Calculated properties

copper hafnium sulfide (Cu₂HfS₃) [P2₁/m], (100) surface, film 12.1 angstroms in thickness by HSE12s+SOC => theoretical band gap 1.59 eV
Ba-Ga-Al compound BaGaAl [P4/nmm], Hg replacing Ga, on 1 of 8 sublattice sites by LDA (remark: doubtful: it includes the strain energy of another functional's geometry) => ΔE_sub -0.29 eV
Mg3IrCu2 [P-3m1] by mBEEF => average DOS within approximately ±0.4 eV of the Fermi level 0.306 states/eV per atom
Pt-Cu-Al compound Pt₃CuAl₆ [P3m1], neutral interstitial B, relative to the pure elements, supercell of 40 atoms by HSE06 (remark: doubtful: it includes the strain energy of another functional's geometry) => E_form 2.58 eV
Pu-Pd-In compound Pu₂Pd₂In [P4/mbm], (100) surface, film 3.7 angstroms in thickness by r²SCAN (remark: not the ground state) => net spin moment 2.27 μB per atom
Rh-Au-Cu compound RhAuCu₂ [P4/mmm] by r²SCAN => average DOS within approximately ±0.2 eV of the Fermi level 0.984 states/eV per atom, ⟨v_F⟩ 3.089 10⁵ m/s
La-Y-Ga-Al compound LaYGaAl [F4̄3m] by MS-B86bl => average DOS within approximately ±0.4 eV of the Fermi level 0.471 states/eV per atom
MgPdGa [P-6m2], neutral Ga-on-Pd antisite, 36-atom cell, from the pure elements by PET-OMat-S (machine-learned potential) => E_form 1.32 eV
tantalum vanadium oxide (TaVO₅) [P4/n], (100) surface, film 13.6 angstroms in thickness by sX-LDA => conduction band minimum below the vacuum level 5.82 eV
Ba-Pd-In compound Ba₂Pd₃In [R3̄m], neutral Pd-on-In antisite defect, 24-atom supercell by r²SCAN => average DOS within approximately ±0.4 eV of the Fermi level 0.421 states/eV per atom
Y₈SiBi₃Te₄ [R3̄m], neutral Y-site vacancy (next to 3 Bi and 3 Te), 32-atom supercell by PBEsol => average DOS within approximately ±0.4 eV of the Fermi level 0.281 states/eV per atom
Mn-Co-Al compound Mn₂CoAl₃ [P4/mmm], neutral Co-site vacancy, relative to the pure elements, supercell of 24 atoms by LDA (remark: doubtful: it includes the strain energy of another functional's geometry) => E_form 1.45 eV
V5S4 [I4/m] by r²SCAN => average DOS within approximately ±0.4 eV of the Fermi level 0.594 states/eV per atom
barium hafnium sulfide (BaHfS₃) [Cmmm], vanadium replacing Hf, on 1 of 6 sublattice sites by SevenNet-0 (machine-learned potential) => ΔE_sub 3.08 eV
CeMnFeGe2 [I-4m2] by PBEsol => maximum spin magnetic moment on a single atom 2.361 μB
Sc2Zn3Al [P63/mmc], (10-10) surface, 4.5 Å film by HSE06 => average DOS within approximately ±0.2 eV of the Fermi level 0.749 states/eV per atom